{"formula": "monoclinic HfO2", "case": "vanadium on the Hf site, global-minimum configuration found for each charge state", "xc": "DD-r2SCAN", "remark": "the supercell may bias an open shell's anisotropy; not checked against measurements", "slope of the formation energy with tensile biaxial strain in the (001) plane (charge 0) [meV/%]": 143, "slope of the formation energy with tensile strain under uniaxial stress along [100] (charge 0) [meV/%]": 41}
{"formula": "θ-Al2O3", "sg": "#12", "case": "Al vacancy, global-minimum configuration found for each charge state", "xc": "DD-r2SCAN", "remark": "the supercell may bias an open shell's anisotropy; not checked against measurements", "slope of the formation energy with tensile biaxial strain in the (001) plane (charge -2, Fermi level at the valence band top) [meV/%]": 220, "slope of the formation energy with tensile strain under uniaxial stress along [100] (charge -2, Fermi level at the valence band top) [meV/%]": -45}
{"formula": "InGaZnO4", "sg": "P2/m", "case": "W on In's site next to a vacancy of Ga, with its cations ordered, in its lowest form at each charge", "xc": "HSE06", "remark": "the supercell may bias an open shell's anisotropy; not checked against measurements", "slope of the formation energy with tensile biaxial strain in the (001) plane (charge +1, Fermi level at the valence band top) [meV/%]": 43, "slope of the formation energy with tensile strain under uniaxial stress along [100] (charge +1, Fermi level at the valence band top) [meV/%]": 13}
{"formula": "beta-Ga2O3", "case": "Ti on the Ga site, global-minimum configuration found for each charge state", "xc": "DD-r2SCAN", "remark": "the supercell may bias an open shell's anisotropy; not checked against measurements", "slope of the formation energy with tensile biaxial strain in the (001) plane (charge 0) [meV/%]": -73, "slope of the formation energy with tensile strain under uniaxial stress along [100] (charge 0) [meV/%]": -6}